Computed values

LiMgP7 [#198] by an optimally tuned hybrid → calculated bandgap energy 2.17 eV
potassium magnesium hydride [#63] by r2SCAN → calculated bandgap energy 3.44 eV